{"compound": "N2H4* → NH2NH* + H* on acac-precovered Ru(0001) (1.9 acac/nm²)", "system": "1.59 nm² cell, acac: acetylacetonate", "method": "optB88-vdW//rev-vdW-DF2", "remark": "not checked against measurements", "energy change of the surface reaction, each species adsorbed on its own [eV]": 0.11}
{"compound": "the reaction PF2* → PF* + F* on Ni/Si-terminated NiSi(111)", "method": "rev-vdW-DF2", "remark": "not checked against measurements", "energy change of the surface reaction, each species adsorbed on its own [eV]": -1.45}
{"compound": "surface step BH2OC(CH3)(CHC(CH3)(O))* → BHOC(CH3)(CHC(CH3)(O))* + H* on the Mo(110) surface", "method": "r2SCAN+rVV10//rev-vdW-DF2", "remark": "not checked against measurements", "energy change of the surface reaction, each species adsorbed on its own [eV]": -0.08}
{"compound": "amorphous Si2N2O with surface coverages of 1.7 nm⁻² for NH2, 3.4 nm⁻² for OH and 3.4 nm⁻² for NH", "system": "reaction O-H* + HfCl4 → O-HfCl3* + HCl at a full inhibitor layer of (dimethylamino)trimethylsilane (bound by SiMe3(NMe2) + H* → SiC3H9* + C2H7N; 2.5 per nm²), less one molecule per cell,, 1.18 nm² supercell", "method": "HSE06-D3(BJ)//r2SCAN+rVV10", "remark": "not checked against measurements; its edge-sharing tetrahedra may be unusually reactive; one patch of a glass that a learned potential made; the slab has a lower form", "E(adsorbed products) − E(separated reactants) [eV]": -0.74, "reaction energy including product desorption, relative to the separated reactants [eV]": -0.54}
{"compound": "a-SiO2 with a surface OH coverage of 4.1 per nm²", "system": "reaction [C2H3O2]* + TiCl4 → Cl* + [C2H3O2]TiCl3 at a full inhibitor layer of acetic acid (bound by AcOH + OH* → C2H3O2* + H2O; 3.4 per nm²), less one molecule per cell,, 1.45 nm² supercell", "method": "optB88-vdW//r2SCAN+rVV10", "remark": "not checked against measurements; one patch of a glass that a learned potential made; the slab has a lower form", "E(adsorbed products) − E(separated reactants) [eV]": -0.69, "reaction energy including product desorption, relative to the separated reactants [eV]": 0.39}
{"compound": "CH3CHO_ads → CH3CO_ads + H_ads on aluminum-terminated RuAl(100)", "method": "rev-vdW-DF2", "remark": "not checked against measurements", "energy change of the surface reaction, each species adsorbed on its own [eV]": 0.38}
{"compound": "AlH(CH3)2Cl_ads → AlH(CH3)2_ads + Cl_ads on aluminum-terminated Al3Ta(110)", "method": "RPBE//rev-vdW-DF2", "remark": "this method puts whole depositions too far uphill", "energy change of the surface reaction, each species adsorbed on its own [eV]": 0.00}
{"compound": "decomposition of surface-bound W(OH) to W* and OH* on Si-terminated tetragonal WSi2 (112)", "method": "rev-vdW-DF2", "remark": "this method puts whole depositions too far uphill", "energy change of the surface reaction, each species adsorbed on its own [eV]": 0.59}
{"compound": "reaction Rh(acac)(CO)2* → Rh(acac)(CO)* + CO* on Si-terminated MnP-type RhSi(011) (axes b < a < c)", "system": "acac: acetylacetonate", "method": "RPBE//rev-vdW-DF2", "remark": "this method puts whole depositions too far uphill", "energy change of the surface reaction, each species adsorbed on its own [eV]": -0.44}
{"compound": "amorphous Si3N4 surface with 4.3 NH2 nm⁻² and 4.3 NH nm⁻²", "system": "reaction [CHO2]* + Ru(EtCp)2 → EtCp* + [CHO2]Ru(EtCp) (Ru(EtCp)2 = bis(ethylcyclopentadienyl)ruthenium) at a full inhibitor layer of HCOOH (bound by HCOOH + NH2* → CHO2* + NH3; 4.3 per nm²), 1.16 nm² supercell", "method": "optB88-vdW//r2SCAN+rVV10", "remark": "not checked against measurements; its edge-sharing tetrahedra may be unusually reactive; one patch of a glass that a learned potential made; the slab has a lower form", "E(adsorbed products) − E(separated reactants) [eV]": 1.83, "reaction energy including product desorption, relative to the separated reactants [eV]": 2.93}
{"compound": "the reaction CH2NH2* → CH2NH* + H* on Al-terminated θ-CuAl2(001)", "method": "optB88-vdW//rev-vdW-DF2", "remark": "not checked against measurements", "energy change of the surface reaction, each species adsorbed on its own [eV]": -0.61}
{"compound": "Si(001)-(2×1):F", "system": "reaction H(g) + F* → HF(g) (abstraction by a radical) at a surface Si atom, 2.36 nm² surface cell", "method": "r2SCAN+rVV10", "remark": "not checked against measurements", "E_rxn (separated products vs. separated reactants) [eV]": -0.24}
{"compound": "SiCl_ads → Cl_ads + Si_ads step on the Si-terminated Mo5Si3(110) surface", "method": "RPBE//rev-vdW-DF2", "remark": "not checked against measurements", "energy change of the surface reaction, each species adsorbed on its own [eV]": 0.01}
{"compound": "CCCCC* dissociation to CCC* + C2* on TaSi2(10-12)-Si", "method": "optB88-vdW//rev-vdW-DF2", "remark": "not checked against measurements; the surface itself rearranges", "energy change of the surface reaction, each species adsorbed on its own [eV]": -0.38}
{"compound": "surface reaction cyclo[C(O)CH2CHCHCHCHCHCH](ads) → cyclo[C(O)CHCHCHCHCHCHCH](ads) + H(ads) on Cu(111)", "method": "r2SCAN+rVV10//rev-vdW-DF2", "remark": "not checked against measurements", "energy change of the surface reaction, each species adsorbed on its own [eV]": -0.01}
{"compound": "elementary step SiHF* + * → SiH* + F* on Rh(211)", "method": "optB88-vdW//rev-vdW-DF2", "remark": "not checked against measurements", "energy change of the surface reaction, each species adsorbed on its own [eV]": 0.12}
{"compound": "the reaction cyclo[C(C)CHCHCHCH]* + O* → cyclo[C(C)CCHCHCH]* + OH* on Ir(211)", "method": "RPBE//rev-vdW-DF2", "remark": "not checked against measurements", "energy change of the surface reaction, each species adsorbed on its own [eV]": 0.25}
{"compound": "Al(111) whose terrace holds 5.4 Cl atoms per nm²", "system": "etch step *AlCl + *Cl → AlCl2(g) (the Al is an adatom, and takes Cl from the terrace), 1.10 nm² surface cell", "method": "r2SCAN+rVV10", "remark": "not checked against measurements; another form of the site takes a further ligand with no barrier", "energy change of the surface reaction up to the adsorbed products, without desorption [eV]": -0.49}
{"compound": "the reaction Sc(MeCp)3* → Sc(MeCp)2* + (MeCp)* on Al/Sc-terminated Al3Sc(111)", "method": "rev-vdW-DF2", "remark": "this method puts whole depositions too far uphill", "energy change of the surface reaction, each species adsorbed on its own [eV]": -0.78}
{"compound": "CH3Cl_ads → CH3_ads + Cl_ads on silicon-terminated NbSi2(10-12)", "method": "optB88-vdW//rev-vdW-DF2", "remark": "not checked against measurements", "energy change of the surface reaction, each species adsorbed on its own [eV]": -1.93}
{"compound": "the reaction Al(CH3)3* → Al(CH3)2* + CH3* on Al/Ni-terminated NiAl(110) precovered with 7.5 Cl per nm²", "system": "0.94 nm² cell", "method": "optB88-vdW//rev-vdW-DF2", "remark": "this method puts whole depositions too far uphill; the layer rearranges into a higher form than its reference, and a lower one may exist", "energy change of the surface reaction, each species adsorbed on its own [eV]": -0.48}
{"compound": "clean (100) surface of TiN", "system": "reaction triazole → C2H3N3* (with its ring open; triazole = 1,2,4-triazole), 1.16 nm² supercell", "method": "rev-vdW-DF2//r2SCAN+rVV10", "remark": "not checked against measurements", "E(adsorbed products) − E(separated reactants) [eV]": -1.67}
{"compound": "borophosphosilicate glass with three B and two P to 14 Si (modelled as Si28B6P4O75)", "system": "reaction B-O + H2O → B-OH + H-O of one molecule with one B-O bond, at one 1.36 Å bond picked for a low product, with the attacked B bonded to 3 O, and the leaving O to 1 B and 1 Si at an angle of 149° to the bond", "method": "PBE0-D3(BJ) on r2SCAN+rVV10 geometries", "remark": "the same calculation in r2SCAN+rVV10 missed its lab check on reaction energies; the glass is a bond-switching model; other bonds change too", "ΔE_rxn (vs. free molecule + empty glass, negative = favourable) [eV]": -0.85}
{"compound": "a-Ta2O5 with a surface OH coverage of 4.7 per nm²", "system": "reaction SiMe3(NMe2) → SiMe3* + NMe2* (SiMe3(NMe2) = (dimethylamino)trimethylsilane), 1.27 nm² supercell", "method": "r2SCAN+rVV10", "remark": "not checked against measurements; one patch of a glass that a learned potential made; the slab has a lower form", "E(adsorbed products) − E(separated reactants) [eV]": -1.34}